bond scission of adsorbed CH3C that gives CH2C* and H* on nickel (111); rev-vdW-DF2 (remark: not checked against measurements); reaction energy E_rxn, non-interacting separate adsorbates: 0.23 eV
decomposition of adsorbed TaI3 to adsorbed TaI2 and adsorbed I on the nitrogen-terminated (10-11) face of ε-TaN; r2SCAN+rVV10//rev-vdW-DF2 (remark: this method puts whole depositions too far uphill); reaction energy E_rxn, non-interacting separate adsorbates: -0.17 eV
reaction SiOH* → OH* + Si* on Mo/Si-terminated tetragonal MoSi2(110); r2SCAN+rVV10//rev-vdW-DF2 (remark: not checked against measurements); reaction energy E_rxn, non-interacting separate adsorbates: 0.01 eV
the reaction HCOOH* + F* → HCOO* + HF* on Rh(111); optB88-vdW//rev-vdW-DF2 (remark: not checked against measurements); reaction energy E_rxn, non-interacting separate adsorbates: -0.41 eV
SiH3I* dissociation to SiH2I* and H* on C54-phase TiSi2(131) with mixed Si/Ti termination (indexed with a < b < c); RPBE//rev-vdW-DF2 (remark: not checked against measurements); reaction energy E_rxn, non-interacting separate adsorbates: -0.38 eV
methylated amorphous SiO2 (a model of SiOCH), with 2.8 Si-CH3 and 1.4 OH per nm², reaction O-H* + Mo(MeCp)(CO)2(NO) → O-Mo(CO)2(NO)* + MeCpH (Mo(MeCp)(CO)2(NO) = dicarbonyl(methylcyclopentadienyl)(nitrosyl)molybdenum), 1.45 nm² cell; rev-vdW-DF2//r2SCAN+rVV10 (remark: not checked against measurements; one patch of a glass that a learned potential made; the slab may have a lower form); adsorbed-product state energy with respect to the isolated reactants: 0.07 eV; ΔE, separated reactants → separated products: 1.06 eV; reaction energy from the separated reactants to the separated products, with the surface annealed: 0.95 eV; by-product desorption energy: 1.00 eV
a-HfO2 with an OH site density of 6.7 sites/nm², reaction O-H* + HfCp2Cl2 → O-Hf(C5H5)2Cl* + HCl (HfCp2Cl2 = dichlorobis(cyclopentadienyl)hafnium) at a full inhibitor layer of bis(dimethylamino)dimethylsilane (bound by SiMe2(NMe2)2 + H* → SiC4H12N* + C2H7N; 1.7 per nm²), less one molecule per cell,, A = 1.19 nm² per cell; optB88-vdW//r2SCAN+rVV10 (remark: not checked against measurements; one patch of a glass that a learned potential made); ΔE, separated reactants → separated products: -0.25 eV
reaction acac* → CH3C(O)CHC(CH2)O* + H* on Si-terminated PtSi(011) (axes b < a < c), acac: acetylacetonate; RPBE//rev-vdW-DF2 (remark: not checked against measurements); reaction energy E_rxn, non-interacting separate adsorbates: -0.26 eV
a-Al2O3 with an OH site density of 7.2 sites/nm², reaction O-H* + MoO2Cl2 → O-MoO2Cl* + HCl at a full inhibitor layer of butylamine (bound by BuNH2 + OH* → C4H10N* + H2O; 3.6 per nm²), A = 1.11 nm² per cell; r2SCAN+rVV10 (remark: not checked against measurements; one patch of a glass that a learned potential made; the separated products may be too high; the slab has a lower form); ΔE, separated reactants → separated products: -0.29 eV
dissociation of adsorbed cyclo[CH2CH2CH2CH2CH2CH2] into cyclo[CH2CH2CH2CH2CH2CH]* and H* on Ir(111); r2SCAN+rVV10//rev-vdW-DF2 (remark: not checked against measurements); reaction energy E_rxn, non-interacting separate adsorbates: -0.24 eV
dissociation of CH3CCHCCH3* into CH3CCHCCH2* and H* on the Al-terminated θ-CuAl2(001) surface precovered with 10.9 O atoms/nm², in-plane cell area 1.46 nm²; RPBE//rev-vdW-DF2 (remark: not checked against measurements; the surface itself rearranges; the layer rearranges into a higher form than its reference, and a lower one may exist; the layer has a lower arrangement that the search missed; may include a further rebuilding of the surface); reaction energy E_rxn, non-interacting separate adsorbates: 0.07 eV
reaction Mo((CH3)3CN)2Cl2* → Mo(CH3C(CH2)(CH3)N)((CH3)3CN)Cl2* + H* on Mo(110); optB88-vdW//rev-vdW-DF2 (remark: this method puts whole depositions too far uphill); reaction energy E_rxn, non-interacting separate adsorbates: -0.55 eV
surface reaction C2H4(ads) + O(ads) → CH2CH(ads) + OH(ads) on Co(0001); rev-vdW-DF2 (remark: not checked against measurements); reaction energy E_rxn, non-interacting separate adsorbates: 0.34 eV
bond cleavage in Mo(NH)(OH)* yielding Mo(OH)N* and H* on the Mo/N-terminated (001) facet of β-phase Mo2N; rev-vdW-DF2 (remark: this method puts whole depositions too far uphill); reaction energy E_rxn, non-interacting separate adsorbates: 0.20 eV
otherwise clean Si(001)-2×1, with one P atom just under the site, reaction SiH2Cl* → SiHCl* + H* (decomposition of an adsorbed fragment; the group's H moves to a surface Si atom that is three or more bonds from its site, and its Si atom bonds to a surface Si atom that is two bonds from its site) at the two atoms of one dimer (Si-SiH2Cl and Si-Cl), 2.36 nm² cell; rev-vdW-DF2//r2SCAN+rVV10 (remark: not checked against measurements; a bare dimer is flat rather than buckled in some state; its electronic state is in doubt); reaction energy ΔE: -0.19 eV; reaction energy into the product at the optimal site identified: -1.04 eV
bond scission of adsorbed CHCOH that gives CHCO* and H* on copper (111); optB88-vdW//rev-vdW-DF2 (remark: not checked against measurements); reaction energy E_rxn, non-interacting separate adsorbates: -0.24 eV